First-principles data

- K2CuAuBr6 (space group P21/c, No. 14): r2SCAN meta-GGA formation energy from the elements -1.0 eV/atom
- CuB2C8N8 (space group C2/m, No. 12): r2SCAN+rVV10 formation energy from the elements 0.3 eV/atom
- YAg3O (space group P4/nmm, No. 129): r2SCAN meta-GGA formation energy from the elements -1.3 eV/atom
- NSOF5 (space group Pm, No. 6): r2SCAN+D4 formation energy from the elements -1.3 eV/atom
- ErAuGe (space group P63mc, No. 186): DFT (PBE) formation energy from the elements -0.8 eV/atom
- Li2Mn3GaO8 (space group C2/m): r2SCAN+U formation energy from the elements -2.1 eV/atom
- TmLuF6 (space group P-6, No. 174): r2SCAN meta-GGA formation energy from the elements -4.5 eV/atom
- FeO (space group I41/acd): r2SCAN+U formation energy from the elements -1.4 eV/atom; vs lab value: FeO (wustite, NaCl type, Fm-3m): formation enthalpy -266.5 kJ/mol (298 K)
- K2ZrS3 (space group P21/m, No. 11): rev-vdW-DF2 formation energy from the elements -1.6 eV/atom
- Sc3TiAs2S2 (space group P4/mmm, No. 123): r2SCAN meta-GGA formation energy from the elements -1.7 eV/atom
- GdRu4Sn6 (space group I-42m, No. 121): r2SCAN meta-GGA formation energy from the elements -0.3 eV/atom
- B7Se3 (space group C2/m, No. 12): r2SCAN+rVV10 formation energy from the elements -0.2 eV/atom
- Sr2GeTcO6 (space group Fm-3m): r2SCAN meta-GGA formation energy from the elements -2.4 eV/atom
- Rb5K4I9 (space group P4/m): r2SCAN+rVV10 formation energy from the elements -1.6 eV/atom
- ordered ZrSnSe2.5S0.5 (space group Pmn21, No. 31): HSE06+D3 formation energy from the elements -1.1 eV/atom
- Zr3N4 (space group I4/mmm, No. 139): DFT (PBE) formation energy from the elements -1.3 eV/atom
- K2AuAs (space group Cmcm, No. 63): DFT (PBE) formation energy from the elements -0.5 eV/atom
- NaHS (space group P21/m, No. 11): r2SCAN meta-GGA formation energy from the elements -0.8 eV/atom; vs lab value: NaHS (R-3m): formation enthalpy -238.9 kJ/mol, or -0.8253 eV/atom (298.15 K)
- Sc4RhPt6Ga6 (space group Im-3m, No. 229): r2SCAN meta-GGA formation energy from the elements -1.1 eV/atom
- NbVO4 (space group Pnc2): r2SCAN+rVV10 formation energy from the elements -2.9 eV/atom
- SrRe2N4 (space group Cmm2, No. 35): r2SCAN meta-GGA formation energy from the elements -0.7 eV/atom
- RbPb (space group C2/c): r2SCAN meta-GGA formation energy from the elements -0.4 eV/atom
- Ag2BeBr4 (space group I-42m, No. 121): r2SCAN+rVV10 formation energy from the elements -0.7 eV/atom
- Zr3CoZn2 (space group P4/mmm): r2SCAN meta-GGA formation energy from the elements -0.3 eV/atom
- elpasolite-type K2NaGaF6 (space group Fm-3m): r2SCAN0 formation energy from the elements -3.2 eV/atom
- LiMgAlF6 (space group P312): HSE06 hybrid DFT formation energy from the elements -3.5 eV/atom
- ZrW2O8 (space group P-3m1, No. 164): r2SCAN meta-GGA formation energy from the elements -2.7 eV/atom
- UIr3 (space group Pm-3m): DFT (PBE) formation energy from the elements -0.6 eV/atom
- MgSbO3(OH) (space group Pm, No. 6): r2SCAN meta-GGA formation energy from the elements -1.9 eV/atom
- Pb2HfO4 (space group P21/c, No. 14): DFT (PBE) formation energy from the elements -2.1 eV/atom
- SrCo2S2 (space group I4/mmm, No. 139): r2SCAN meta-GGA formation energy from the elements -0.9 eV/atom
- Pt3VO8 (space group C2/m): r2SCAN meta-GGA formation energy from the elements -1.1 eV/atom